First-principles data

We ran transition-state theory on HSE06-D3(BJ) on r2SCAN+rVV10 geometries on a free-standing graphene sheet with a six-atom vacancy (one ring), O substituted at its 6 edge sites and one H₂ molecule on top (remark: not checked against measurements; rough, by a factor of ten or more; no tunnelling) and found that its log10 of the rate of crossing the barrier through the sheet in s⁻¹ (per opening, from the gas at 1 bar, 25 °C) is 6.9 and its log10 of the rate of crossing the barrier through the sheet in s⁻¹ (per opening, from the gas at 1 bar, 400 °C) is 7.6.